Simulation summary

crystal & symmetry & case & functional & remark & result & experiment \\
\hline
hexagonal TiWInC & P-6m2 & - & PBEsol & - & average volume per atom 14.3 A^3/atom & - \\
tetragonal MgCd2HgS4 & I-42m & under biaxial strain of +1% in the (001) plane & r²SCAN & - & average volume per atom 24.9 A^3/atom & - \\
alpha-SnS & Pnma & - & r2SCAN-L & - & computed smallest direct gap 1.424 eV & smallest direct gap 1.3 eV (orthorhombic, approximate) \\
orthorhombic CaAg2GeS4 & I222 & uniaxial strain ε = +1.5% along [100] & PBEsol & - & strain energy 0.806 meV atom⁻¹; uniaxial tensile stress (negative in compression) 0.814 GPa & - \\
trigonal Sn3S2Se4 & P-3m1 & under biaxial strain of +4.5% in the (0001) plane & LDA & doubtful: it relaxed to a cell whose proportions differ from the given one's by over 8%; without LO-TO splitting & highest optical phonon frequency at Γ 276 cm^-1 & - \\
MgZnSi & F-43m & - & LDA & - & average volume per atom 17.9 A^3/atom & - \\
tetragonal MgSnBi2 & I-42d & - & PBEsol & - & G_VRH 10.87 GPa; isotropic Young's modulus in the Voigt–Reuss–Hill (VRH) scheme 29.41 GPa; second-order elastic constant C11 41.96 GPa; second-order elastic constant C12 28.89 GPa; second-order elastic constant C13 28.52 GPa; second-order elastic constant C33 43.60 GPa & - \\
tetragonal MgScTi & I4mm & - & PET-MAD-S 1.6 (machine-learned potential) & - & G_VRH 29.32 GPa; isotropic Young's modulus in the Voigt–Reuss–Hill (VRH) scheme 75.10 GPa; second-order elastic constant C11 111.4 GPa; second-order elastic constant C12 10.36 GPa; second-order elastic constant C13 48.50 GPa; second-order elastic constant C33 76.41 GPa & - \\
orthorhombic LiAgS & Cmme & - & rSCAN & - & average volume per atom 19.0 A^3/atom & - \\
hexagonal YNiAs & P6_3/mmc & - & r²SCAN & - & average volume per atom 18.1 A^3/atom & - \\
trigonal InGa4BSb6 & P3m1 & - & TASK & - & computed E_gap 0.00 eV & - \\
monoclinic CdSbO2F & P2_1/m & under biaxial strain of -0.5% in the (100) plane & RS-DDH & - & computed E_gap 3.87 eV & - \\
rhombohedral carbon bisulfide & R-3c & - & PET-MAD-S 1.6+D3(BJ) (machine-learned potential) & - & lowest optical-branch frequency at the BZ center (negative for an imaginary mode) 10.89 cm^-1 & - \\
tetragonal CdHg2ZnTe4 & P-4m2 & - & PBEsol & without LO-TO splitting & highest optical phonon frequency at Γ 172 cm^-1 & - \\
tetragonal Mg2ScPt3 & P4/mmm & - & HSE12 & without LO-TO splitting & highest optical phonon frequency at Γ 353 cm^-1 & - \\
hexagonal Zr4N2TeSe & P-6m2 & - & TPSS & - & mean density of states in a window of roughly ±0.2 eV centred on E_F 0.428 states/eV per atom & - \\